Calculated properties

Within PBEsol, H at an interstitial site in ferroelectric orthorhombic HfO₂ (ground-state configuration along the migration path) (remark: a rival form or path lies close; not checked against measurements) is found to have a P_min (q = +1, EF at VBM), lowest principal value of the elastic dipole tensor Pij (P > 0 for expansion) of -2.0 eV, a P2 (principal elastic dipole components ordered P1 ≤ P2 ≤ P3, positive = expansive), q = +1, EF = E_VBM of 2.9 eV and a highest principal component of the elastic dipole tensor, P_max (charge state +1, Fermi level at the valence band maximum, positive for expansion of the host) of 4.8 eV. Within PBEsol, Pt at an interstitial site in 4H-SiC (ground-state configuration along the migration path) (remark: a rival form or path lies close; not checked against measurements) is found to have a P_min (q = +2, EF at VBM), lowest principal value of the elastic dipole tensor Pij (P > 0 for expansion) of 22.0 eV, a P2 (principal elastic dipole components ordered P1 ≤ P2 ≤ P3, positive = expansive), q = +2, EF = E_VBM of 29.2 eV and a highest principal component of the elastic dipole tensor, P_max (charge state +2, Fermi level at the valence band maximum, positive for expansion of the host) of 45.3 eV. Within r²SCAN, a C–Mg defect pair (C_O–Mg_Ga) in beta-Ga₂O₃ (lowest-energy configuration for each charge state) (remark: the pair may not be bound; not checked against measurements) is found to have a P_min (q = -1, EF at VBM), lowest principal value of the elastic dipole tensor Pij (P > 0 for expansion) of -2.6 eV, a P2 (principal elastic dipole components ordered P1 ≤ P2 ≤ P3, positive = expansive), q = -1, EF = E_VBM of 12.5 eV and a highest principal component of the elastic dipole tensor, P_max (charge state -1, Fermi level at the valence band maximum, positive for expansion of the host) of 16.6 eV. Within HSEsol, F at an interstitial site in cubic In₂O₃ (lowest-energy configuration for each charge state) (remark: not checked against measurements) is found to have a P_min (q = -1, EF at VBM), lowest principal value of the elastic dipole tensor Pij (P > 0 for expansion) of 4.6 eV, a P2 (principal elastic dipole components ordered P1 ≤ P2 ≤ P3, positive = expansive), q = -1, EF = E_VBM of 8.5 eV and a highest principal component of the elastic dipole tensor, P_max (charge state -1, Fermi level at the valence band maximum, positive for expansion of the host) of 8.5 eV. A B–vacancy defect pair (B_Ga–V_As) in zinc-blende GaAs [F4̄3m] (lowest-energy configuration for each charge state) was studied in HSE06, where its P_min (q = +1, EF at VBM), lowest principal value of the elastic dipole tensor Pij (P > 0 for expansion) equals -20.3 eV, its P2 (principal elastic dipole components ordered P1 ≤ P2 ≤ P3, positive = expansive), q = +1, EF = E_VBM equals -10.2 eV and its highest principal component of the elastic dipole tensor, P_max (charge state +1, Fermi level at the valence band maximum, positive for expansion of the host) equals -1.3 eV. Within DD-r2SCAN, a F–H defect pair (F_O–Hᵢ) in alpha-quartz GeO₂ [P3₁21] (lowest-energy configuration for each charge state) (remark: the pair may not be bound; not checked against measurements) is found to have a P_min (q = +2, EF at VBM), lowest principal value of the elastic dipole tensor Pij (P > 0 for expansion) of -5.3 eV, a P2 (principal elastic dipole components ordered P1 ≤ P2 ≤ P3, positive = expansive), q = +2, EF = E_VBM of -0.5 eV and a highest principal component of the elastic dipole tensor, P_max (charge state +2, Fermi level at the valence band maximum, positive for expansion of the host) of 3.2 eV. Within DD-r2SCAN, Co at an interstitial site in diamond cubic Si [Fd3̄m] (lowest-energy configuration for each charge state) (remark: the spin is unsure) is found to have a lowest principal value of the force dipole tensor at defect charge q = 0 (positive when it dilates the crystal) of 3.4 eV, an intermediate eigenvalue of the elastic dipole tensor in charge state 0 (positive for lattice expansion) of 3.4 eV and a highest principal component of the elastic dipole tensor, P_max (charge state 0, positive for expansion of the host) of 3.7 eV. Within HSE06, a N–H defect pair (N_O–Hᵢ) in alpha-Al₂O₃ [R3̄c] (lowest-energy configuration for each charge state) (remark: the supercell may bias an open shell's anisotropy; not checked against measurements) is found to have a P_min (q = +1, EF at VBM), lowest principal value of the elastic dipole tensor Pij (P > 0 for expansion) of 0.7 eV, a P2 (principal elastic dipole components ordered P1 ≤ P2 ≤ P3, positive = expansive), q = +1, EF = E_VBM of 3.2 eV and a highest principal component of the elastic dipole tensor, P_max (charge state +1, Fermi level at the valence band maximum, positive for expansion of the host) of 17.6 eV. Within r²SCAN, a N–N defect pair (N_O–N_O) in A-type La₂O₃ (lowest-energy configuration for each charge state) (remark: the supercell may bias an open shell's anisotropy; not checked against measurements) is found to have a P_min (q = +3, EF at VBM), lowest principal value of the elastic dipole tensor Pij (P > 0 for expansion) of 4.0 eV, a P2 (principal elastic dipole components ordered P1 ≤ P2 ≤ P3, positive = expansive), q = +3, EF = E_VBM of 4.6 eV and a highest principal component of the elastic dipole tensor, P_max (charge state +3, Fermi level at the valence band maximum, positive for expansion of the host) of 16.9 eV. Within r²SCAN, a Rh dopant on a Si site in zinc-blende SiGe (ordered phase of the alloy, minimum-energy defect configuration at each q) (remark: the same atoms are lower as another defect; the spin is unsure; not checked against measurements) is found to have a P_min (q = -1, EF at VBM), lowest principal value of the elastic dipole tensor Pij (P > 0 for expansion) of -7.0 eV, a P2 (principal elastic dipole components ordered P1 ≤ P2 ≤ P3, positive = expansive), q = -1, EF = E_VBM of -5.7 eV and a highest principal component of the elastic dipole tensor, P_max (charge state -1, Fermi level at the valence band maximum, positive for expansion of the host) of 9.8 eV. Within HSE06, Mg on Ti's site next to N on O's site in anatase TiO2 [I41/amd] (in its lowest form at each charge) (remark: the supercell may bias an open shell's anisotropy; not checked against measurements) is found to have a lowest principal value of the force dipole tensor at defect charge q = 0 (positive when it dilates the crystal) of 12.2 eV, an intermediate eigenvalue of the elastic dipole tensor in charge state 0 (positive for lattice expansion) of 14.0 eV and a highest principal component of the elastic dipole tensor, P_max (charge state 0, positive for expansion of the host) of 23.2 eV. Within DD-r2SCAN, an Y dopant on a Ga site in monoclinic InGaZnO₄ [P2/m] (cation-ordered structure, lowest-energy configuration for each charge state) (remark: not checked against measurements) is found to have a lowest principal value of the force dipole tensor at defect charge q = 0 (positive when it dilates the crystal) of 13.0 eV, an intermediate eigenvalue of the elastic dipole tensor in charge state 0 (positive for lattice expansion) of 15.9 eV and a highest principal component of the elastic dipole tensor, P_max (charge state 0, positive for expansion of the host) of 17.5 eV. A P–vacancy defect pair (P_Si–V_O) in zircon-type HfSiO₄ (lowest-energy configuration for each charge state) was studied in HSE06 (remark: not checked against measurements), where its P_min (q = +1, EF at VBM), lowest principal value of the elastic dipole tensor Pij (P > 0 for expansion) equals -9.8 eV, its P2 (principal elastic dipole components ordered P1 ≤ P2 ≤ P3, positive = expansive), q = +1, EF = E_VBM equals -5.7 eV and its highest principal component of the elastic dipole tensor, P_max (charge state +1, Fermi level at the valence band maximum, positive for expansion of the host) equals -2.9 eV. Within DD-r2SCAN, C on N's site next to a vacancy of N in beta-Si3N4 [P63/m] (in its lowest form at each charge) (remark: not checked against measurements) is found to have a P_min (q = +2, EF at VBM), lowest principal value of the elastic dipole tensor Pij (P > 0 for expansion) of 5.3 eV, a P2 (principal elastic dipole components ordered P1 ≤ P2 ≤ P3, positive = expansive), q = +2, EF = E_VBM of 14.7 eV and a highest principal component of the elastic dipole tensor, P_max (charge state +2, Fermi level at the valence band maximum, positive for expansion of the host) of 23.1 eV. A P–vacancy defect pair (P_N–V_N) in wurtzite GaN [P6₃mc] (lowest-energy configuration for each charge state) was studied in DD-r2SCAN (remark: not checked against measurements), where its P_min (q = +1, EF at VBM), lowest principal value of the elastic dipole tensor Pij (P > 0 for expansion) equals 13.2 eV, its P2 (principal elastic dipole components ordered P1 ≤ P2 ≤ P3, positive = expansive), q = +1, EF = E_VBM equals 18.5 eV and its highest principal component of the elastic dipole tensor, P_max (charge state +1, Fermi level at the valence band maximum, positive for expansion of the host) equals 19.4 eV. Within DD-r2SCAN, the vacancy in diamond-cubic Ge [Fd3̄m] (lowest-energy configuration for each charge state) (remark: the spin is unsure) is found to have a lowest principal value of the force dipole tensor at defect charge q = 0 (positive when it dilates the crystal) of -13.7 eV, an intermediate eigenvalue of the elastic dipole tensor in charge state 0 (positive for lattice expansion) of -13.7 eV and a highest principal component of the elastic dipole tensor, P_max (charge state 0, positive for expansion of the host) of 0.4 eV. Within r²SCAN, H at an interstitial site in fluorite CaF₂ (lowest-energy configuration for each charge state) (remark: not checked against measurements) is found to have a P_min (q = +1, EF at VBM), lowest principal value of the elastic dipole tensor Pij (P > 0 for expansion) of 1.1 eV, a P2 (principal elastic dipole components ordered P1 ≤ P2 ≤ P3, positive = expansive), q = +1, EF = E_VBM of 2.0 eV and a highest principal component of the elastic dipole tensor, P_max (charge state +1, Fermi level at the valence band maximum, positive for expansion of the host) of 7.6 eV. Within DD-r2SCAN, an O dopant on a N site in wurtzite AlN (lowest-energy configuration for each charge state) (remark: not checked against measurements) is found to have a P_min (q = -1, EF at VBM), lowest principal value of the elastic dipole tensor Pij (P > 0 for expansion) of 1.9 eV, a P2 (principal elastic dipole components ordered P1 ≤ P2 ≤ P3, positive = expansive), q = -1, EF = E_VBM of 6.6 eV and a highest principal component of the elastic dipole tensor, P_max (charge state -1, Fermi level at the valence band maximum, positive for expansion of the host) of 13.1 eV. Within DD-r2SCAN, a F–F defect pair (F_O–F_O) in α-quartz SiO₂ [P3₂21] (lowest-energy configuration for each charge state) (remark: not checked against measurements) is found to have a lowest principal value of the force dipole tensor at defect charge q = 0 (positive when it dilates the crystal) of -3.3 eV, an intermediate eigenvalue of the elastic dipole tensor in charge state 0 (positive for lattice expansion) of 0.9 eV and a highest principal component of the elastic dipole tensor, P_max (charge state 0, positive for expansion of the host) of 8.8 eV. A B–H defect pair (B_Si–Hᵢ) in sinoite (Si₂N₂O) (lowest-energy configuration for each charge state) was studied in HSEsol (remark: the supercell may bias an open shell's anisotropy; not checked against measurements), where its P_min (q = +1, EF at VBM), lowest principal value of the elastic dipole tensor Pij (P > 0 for expansion) equals -14.9 eV, its P2 (principal elastic dipole components ordered P1 ≤ P2 ≤ P3, positive = expansive), q = +1, EF = E_VBM equals -10.8 eV and its highest principal component of the elastic dipole tensor, P_max (charge state +1, Fermi level at the valence band maximum, positive for expansion of the host) equals -8.3 eV. Cl on O's site in cubic Y2O3 [Ia-3] (in its lowest form at each charge) was studied in HSE06 (remark: not checked against measurements), where its P_min (q = +1, EF at VBM), lowest principal value of the elastic dipole tensor Pij (P > 0 for expansion) equals 5.1 eV, its P2 (principal elastic dipole components ordered P1 ≤ P2 ≤ P3, positive = expansive), q = +1, EF = E_VBM equals 10.1 eV and its highest principal component of the elastic dipole tensor, P_max (charge state +1, Fermi level at the valence band maximum, positive for expansion of the host) equals 17.9 eV. An Os dopant on a Mg site in periclase (MgO) (lowest-energy configuration for each charge state) was studied in r²SCAN (remark: the supercell may bias an open shell's anisotropy; not checked against measurements), where its P_min (q = +2, EF at VBM), lowest principal value of the elastic dipole tensor Pij (P > 0 for expansion) equals 5.1 eV, its P2 (principal elastic dipole components ordered P1 ≤ P2 ≤ P3, positive = expansive), q = +2, EF = E_VBM equals 6.2 eV and its highest principal component of the elastic dipole tensor, P_max (charge state +2, Fermi level at the valence band maximum, positive for expansion of the host) equals 6.2 eV. Within DD-r2SCAN, an oxygen divacancy (V_O–V_O) in wurtzite ZnO [P6₃mc] (lowest-energy configuration for each charge state) (remark: not checked against measurements) is found to have a P_min (q = +2, EF at VBM), lowest principal value of the elastic dipole tensor Pij (P > 0 for expansion) of 2.9 eV, a P2 (principal elastic dipole components ordered P1 ≤ P2 ≤ P3, positive = expansive), q = +2, EF = E_VBM of 5.5 eV and a highest principal component of the elastic dipole tensor, P_max (charge state +2, Fermi level at the valence band maximum, positive for expansion of the host) of 8.6 eV. N on C's site next to interstitial H in C [Fd-3m] (in its lowest form at each charge) was studied in r²SCAN, where its lowest principal value of the force dipole tensor at defect charge q = 0 (positive when it dilates the crystal) equals -0.6 eV, its intermediate eigenvalue of the elastic dipole tensor in charge state 0 (positive for lattice expansion) equals -0.6 eV and its highest principal component of the elastic dipole tensor, P_max (charge state 0, positive for expansion of the host) equals 41.1 eV. Within PBEsol, interstitial H in BN [F-43m] (in the lowest form on its migration path) (remark: not checked against measurements) is found to have a P_min (q = +1, EF at VBM), lowest principal value of the elastic dipole tensor Pij (P > 0 for expansion) of 3.6 eV, a P2 (principal elastic dipole components ordered P1 ≤ P2 ≤ P3, positive = expansive), q = +1, EF = E_VBM of 5.9 eV and a highest principal component of the elastic dipole tensor, P_max (charge state +1, Fermi level at the valence band maximum, positive for expansion of the host) of 19.1 eV.